formula	symmetry	theory	E_form [eV per atom]
CaMg2Ga2	I4/mmm, tetragonal	PBEsol	-0.32